O-site vacancy in an amorphous InGaZnO4 model cooled at 270 K/ps, mean over samples by DD-PBE0 + transition-state theory with r²SCAN prefactors (remark: a learned potential made the glass; not checked against measurements) => activation energy of the defect's diffusivity (charge +2, 100 to 400 °C) 1.48 eV
oxygen vacancy in amorphous In–Ga–Zn–O (In:Ga:Zn = 1:4:1), 174-atom sample no. 6 by r²SCAN + transition-state theory (remark: a learned potential made the glass; not checked against measurements) => activation energy of the defect's diffusivity (charge +2, 100 to 400 °C) 1.52 eV, log10 of the diffusivity's Arrhenius prefactor in cm²/s (charge +2, 100 to 400 °C) -2.0